Density, by material and method

Cs2HgSn3S8 (P212121): experiment: 4.231 g/cm³ (orthorhombic, from X-ray cell) | calculated: r2SCAN+rVV10 4.25 g/cm³
Cs3SnPSe7 (P-1): experiment: 4.297 g/cm³ (triclinic, calculated from X-ray cell) | calculated: r2SCAN+rVV10 4.36 g/cm³
Li4GeS4 (Pnma): experiment: 2.255 g/cm³ (orthorhombic, calculated from X-ray cell); 2.248 g/cm³ (orthorhombic, X-ray density) | calculated: r2SCAN+rVV10 2.3 g/cm³; r2SCANh 2.27 g/cm³; r2SCAN meta-GGA 2.26 g/cm³
KCu3S2 (C2/m): experiment: 4.46 g/cm³ (CsAg3S2 type, X-ray density, X-ray diffraction) | calculated: HSE06 hybrid DFT 4.43 g/cm³; GGA-PBE 4.43 g/cm³; r2SCAN+rVV10 4.68 g/cm³; r2SCANh 4.55 g/cm³; r2SCAN meta-GGA 4.58 g/cm³; GGA-PBEsol 4.726 g/cm³
corundum V2O3 (R-3c): experiment: 5.0216 g/cm³ (karelianite, X-ray density); 4.87 g/cm³ (293 K); 5.021 g/cm³ (karelianite) | calculated: DFT-LDA 5.499 g/cm³; GGA-PBEsol 5.297 g/cm³
Ta2AlC (P63/mmc): experiment: 11.82 g/cm³; 11.46 g/cm³ | calculated: DFT-LDA 12.03 g/cm³
Y2Al (Pnma): experiment: 4.344 g/cm³ (X-ray density) | calculated: GGA-PBEsol 4.41 g/cm³; r2SCAN meta-GGA 4.24 g/cm³
Al(OH)3 (P-1): experiment: 2.42 g/cm³ (nordstrandite); 2.482 g/cm³ (doyleite, calculated from X-ray cell) | calculated: r2SCAN+D4 2.54 g/cm³
cotunnite-type BaCl2: experiment: 3.86 g/cm³ (orthorhombic, 298 K); 3.87 g/cm³ | calculated: PBE+D3(BJ) 3.975 g/cm³; GGA-PBE 3.787 g/cm³; r2SCAN+rVV10 3.99 g/cm³; r2SCAN meta-GGA 3.89 g/cm³; r2SCAN0 3.91 g/cm³; GGA-PBEsol 4.053 g/cm³; optB86b-vdW 4.01 g/cm³
cubic perovskite LiBaF3: experiment: 5.24 g/cm³ (single crystal); 5.237 g/cm³ (cubic, 293 K, X-ray density); 5.2 g/cm³ | calculated: GGA-PBEsol 5.403 g/cm³; r2SCAN meta-GGA 5.29 g/cm³; r2SCAN0 5.37 g/cm³; GGA-PBE 5.09 g/cm³; HSE06 hybrid DFT 5.24 g/cm³; r2SCAN+rVV10 5.38 g/cm³; PBE0 5.25 g/cm³
GdBe13 (Fm-3c): experiment: 3.363 g/cm³ (X-ray density) | calculated: r2SCAN meta-GGA 3.42 g/cm³; r2SCAN+rVV10 3.43 g/cm³
hexagonal Y2Fe17 (P63/mmc): experiment: 7.266 g/cm³ (Th2Ni17 type, X-ray density); 7.267 g/cm³ (Th2Ni17 type, X-ray density) | calculated: r2SCAN meta-GGA 7.16 g/cm³